First-principles data

Within r2SCAN meta-GGA, an Ag2BaSiS2Te2(100) slab (C2) (film thickness 17.8 Å) (remark: doubtful: the cells may differ in a second way, such as a distortion that only some of them made, so their differences needn't come from the stated change) is found to have an electron affinity of 3.88 eV.
A sheet of Hf2S3Te (C2/m) (layer count 1) was studied in rev-vdW-DF2 (remark: doubtful), where its electron affinity equals 5.19 eV.
Within r2SCAN meta-GGA, a Ba2PN3(110) slab (Cmcm) (film thickness 10.9 Å) is found to have an electron affinity of 1.25 eV.
The (11-20) surface of BaPtTeO6 (P312) (10.5 Å film) was studied in HSE06 hybrid DFT (remark: doubtful: the cells may differ in a second way, such as a distortion that only some of them made, so their differences needn't come from the stated change), where its electron affinity equals 4.08 eV.
Within vdW-DF2, a BeGeN2(010) slab (Pna2_1) (film thickness 14.8 Å) is found to have an electron affinity of 3.83 eV.
Within HSE06 hybrid DFT, an Al4InAs3Sb2(010) slab (Cm) (film thickness 4.2 Å) is found to have an electron affinity of 3.47 eV.
Within DFT-LDA, a HgMgI2(11-20) slab (R-3m) (film thickness 12.3 Å) is found to have an electron affinity of 3.74 eV.
Within r2SCAN+SOC, a SrGeN2(001) slab (P2_1/c) (film thickness 7.9 Å) is found to have an electron affinity of 1.62 eV.